## I atom transfer from adsorbed SiClI₂ to the Si-terminated CoSi₂(111) surface, leaving SiClI*
rev-vdW-DF2 results
Si–I distance in the transition state, breaking bond: 2.70 Å
transition-state imaginary-mode wavenumber with immobile slab atoms, sign dropped: 19 cm⁻¹
net charge on the adsorbate at the saddle point (Bader partitioning): -0.09 e
ZPE correction to Ea,fwd: -0.01 eV

## the reaction SiI2OC(CH3)(CHC(CH3)(O))* → SiIOC(CH3)(CHC(CH3)(O))* + I* on Si-terminated MnP-type RhSi(011) (axes b < a < c)
rev-vdW-DF2 results
remark: the barrier may be too low, as DFT didn't follow the whole path
Si–I distance in the transition state, breaking bond: 3.15 Å
transition-state imaginary-mode wavenumber with immobile slab atoms, sign dropped: 52 cm⁻¹
net charge on the adsorbate at the saddle point (Bader partitioning): -1.05 e
ZPE correction to Ea,fwd: -0.01 eV

## *SiClI → *SiCl + *I on t-MoSi₂(112) (tetragonal phase, Si-terminated)
rev-vdW-DF2 results
Si–I distance in the transition state, breaking bond: 2.63 Å
transition-state imaginary-mode wavenumber with immobile slab atoms, sign dropped: 13 cm⁻¹
net charge on the adsorbate at the saddle point (Bader partitioning): -0.27 e
ZPE correction to Ea,fwd: -0.01 eV

## SiIOC(CH₃)(CHC(CH₃)(O))* → SiOC(CH₃)(CHC(CH₃)(O))* + I* on Co/Si-terminated CoSi(100)
rev-vdW-DF2 results
Si–I distance in the transition state, breaking bond: 6.05 Å
transition-state imaginary-mode wavenumber with immobile slab atoms, sign dropped: 41 cm⁻¹
net charge on the adsorbate at the saddle point (Bader partitioning): -0.90 e
ZPE correction to Ea,fwd: -0.01 eV

## SiBrI₃* dissociation to SiBrI₂* + I* over Si-terminated TiSi(210) (lattice constants b < c < a)
rev-vdW-DF2 results
remark: it probably has a faster way to split; further bonds break past the saddle
Si–I distance in the transition state, breaking bond: 3.63 Å
transition-state imaginary-mode wavenumber with immobile slab atoms, sign dropped: 30 cm⁻¹
net charge on the adsorbate at the saddle point (Bader partitioning): -0.89 e
ZPE correction to Ea,fwd: 0.00 eV

## splitting of surface-bound SiIN(CH₃)₂ into surface-bound SiN(CH₃)₂ and one iodine adatom on the silicon/titanium-terminated (131) face of C54 TiSi₂ (a-axis shortest, c-axis longest)
rev-vdW-DF2 results
remark: the barrier may be far too high, as the path may not begin at the reactant's lowest pose; the path may not begin at the reactant's pose; the saddle is mainly another motion than the bond's breaking
Si–I distance in the transition state, breaking bond: 2.64 Å
transition-state imaginary-mode wavenumber with immobile slab atoms, sign dropped: 25 cm⁻¹
net charge on the adsorbate at the saddle point (Bader partitioning): -0.45 e
ZPE correction to Ea,fwd: -0.02 eV

## reaction SiH3I* → SiH3* + I* on Si-terminated ZrSi2(021) (axes c < a < b)
rev-vdW-DF2 results
Si–I distance in the transition state, breaking bond: 2.61 Å
transition-state imaginary-mode wavenumber with immobile slab atoms, sign dropped: 21 cm⁻¹
net charge on the adsorbate at the saddle point (Bader partitioning): -0.21 e
ZPE correction to Ea,fwd: -0.02 eV

## surface reaction SiI₃N(C(CH₃)(NCH₃))(CH₃)(ads) → SiI₂N(C(CH₃)(NCH₃))(CH₃)(ads) + I(ads) on δ-Ni₂Si(100) (Ni termination, b < a < c setting)
rev-vdW-DF2 results
Si–I distance in the transition state, breaking bond: 2.66 Å
transition-state imaginary-mode wavenumber with immobile slab atoms, sign dropped: 26 cm⁻¹
net charge on the adsorbate at the saddle point (Bader partitioning): -0.06 e
ZPE correction to Ea,fwd: -0.01 eV

## the reaction SiHI2* → SiHI* + I* on Si-terminated Mo3Si(110)
rev-vdW-DF2 results
Si–I distance in the transition state, breaking bond: 3.30 Å
transition-state imaginary-mode wavenumber with immobile slab atoms, sign dropped: 99 cm⁻¹
net charge on the adsorbate at the saddle point (Bader partitioning): -0.41 e
ZPE correction to Ea,fwd: -0.02 eV

## the reaction SiH2I* → SiH2* + I* on Ni/Si-terminated NiSi(111)
rev-vdW-DF2 results
Si–I distance in the transition state, breaking bond: 2.96 Å
transition-state imaginary-mode wavenumber with immobile slab atoms, sign dropped: 106 cm⁻¹
net charge on the adsorbate at the saddle point (Bader partitioning): -0.02 e
ZPE correction to Ea,fwd: -0.02 eV

## I atom transfer from adsorbed SiH₂I to the Si-terminated NbSi₂(101̄2) surface, leaving SiH₂*
rev-vdW-DF2 results
remark: the saddle has no imaginary mode on a rigid slab
Si–I distance in the transition state, breaking bond: 3.24 Å
net charge on the adsorbate at the saddle point (Bader partitioning): -0.58 e
ZPE correction to Ea,fwd: 0.00 eV

## SiI₃* ⟶ SiI₂* + I* dissociation on the mixed Ru/Si-terminated (110) facet of RuSi (CsCl type)
rev-vdW-DF2 results
Si–I distance in the transition state, breaking bond: 3.50 Å
transition-state imaginary-mode wavenumber with immobile slab atoms, sign dropped: 26 cm⁻¹
net charge on the adsorbate at the saddle point (Bader partitioning): -0.22 e
ZPE correction to Ea,fwd: -0.02 eV

## SiI* + * → I* + Si* on Mo(110), with * a surface site
rev-vdW-DF2 results
remark: the saddle is mainly another motion than the bond's breaking
Si–I distance in the transition state, breaking bond: 2.52 Å
transition-state imaginary-mode wavenumber with immobile slab atoms, sign dropped: 30 cm⁻¹
net charge on the adsorbate at the saddle point (Bader partitioning): -0.40 e
ZPE correction to Ea,fwd: 0.00 eV

## *SiBrI₃ → *SiBrI₂ + *I on t-WSi₂(112) (tetragonal phase, Si-terminated)
rev-vdW-DF2 results
Si–I distance in the transition state, breaking bond: 3.96 Å
transition-state imaginary-mode wavenumber with immobile slab atoms, sign dropped: 13 cm⁻¹
net charge on the adsorbate at the saddle point (Bader partitioning): -0.73 e
ZPE correction to Ea,fwd: 0.00 eV

## dissociation of SiI₂OCH(CH₂N(CH₃)₂)(CH₃)* into SiIOCH(CH₂N(CH₃)₂)(CH₃)* and I* on Si-terminated NiSi₂(111)
rev-vdW-DF2 results
Si–I distance in the transition state, breaking bond: 3.21 Å
transition-state imaginary-mode wavenumber with immobile slab atoms, sign dropped: 45 cm⁻¹
net charge on the adsorbate at the saddle point (Bader partitioning): -0.39 e
ZPE correction to Ea,fwd: -0.03 eV

## surface reaction SiI₃CH₂CHCH₂* → SiI₂CH₂CHCH₂* + I* on the Si-terminated IrSi(011) surface (axes b < a < c)
rev-vdW-DF2 results
Si–I distance in the transition state, breaking bond: 3.01 Å
transition-state imaginary-mode wavenumber with immobile slab atoms, sign dropped: 43 cm⁻¹
net charge on the adsorbate at the saddle point (Bader partitioning): -0.96 e
ZPE correction to Ea,fwd: -0.03 eV